{"compound": "Cd(101̄0) surface", "space_group": "P6₃/mmc", "system": "slab thickness 15.4 Å, relaxed 1×1 surface cell, interlayer spacing at the cut 1.71 Å", "method": "DFT-r2SCAN", "remark": "may depend on the slab's thickness", "electron work function [eV]": 4.1, "experimental value": "Cd (A3, P63/mmc): work function = 4.1 eV"}
{"compound": "TaN", "space_group": "P6̄m2", "system": "(101̄0) cleavage through a layer of substitutional Mo on Ta sites, WC-type structure, 2.95 Mo per nm² or 1 per 4 primitive cells of the plane, neutral cell, cut between atomic planes 1.70 Å apart, with N outermost on one side and Ta on the other, with Mo on the relaxed surface after cleaving", "method": "DFT-r2SCAN", "remark": "r2SCAN probably overstates the clean faces' magnetism; the clean faces are a reconstruction, which may need heat to form", "electron work function (of the face with Mo, on the side cut with Ta outermost) [eV]": 4.0}
{"compound": "Co(2 4 3) surface", "space_group": "Fm3̄m", "system": "stepped surface with (111) terraces, unreconstructed", "method": "r²SCAN+rVV10 on rescaled PBEsol geometries", "remark": "not checked against measurements", "electron work function [eV]": 4.7, "experimental value": "Co (fcc, Fm-3m): work function = 5 eV"}
{"compound": "Cu", "space_group": "Fm3̄m", "system": "(111) cleavage through a layer of substitutional Ru on Cu sites, Ru at the cleaved surface after relaxation, Ru areal density 6.03 nm⁻², i.e. 1 per 3 in-plane primitive cells, uncharged cell, interlayer spacing 2.06 Å at the cut", "method": "DFT-r2SCAN", "electron work function (of the face with Ru) [eV]": 5.0}
{"compound": "Pt(2 4 3) surface", "space_group": "Fm3̄m", "system": "stepped surface with (111) terraces, unreconstructed", "method": "DFT-PBEsol", "remark": "not checked against measurements", "electron work function [eV]": 5.6, "experimental value": "Pt (Fm-3m): work function = 5.7 eV (approximate mid-value of reported values)"}
{"compound": "PbTe(1 1 1) surface", "space_group": "Fm3̄m", "system": "18.9 Å slab model cleaved between layers separated by 1.89 Å to expose tellurium and lead on opposite faces, atomic positions optimized in the 1×1 cell", "method": "DFT-r2SCAN", "remark": "may depend on the slab's thickness", "electron work function (on the side cut with Te outermost) [eV]": 5.8, "electron work function (on the side cut with Pb outermost) [eV]": 3.1}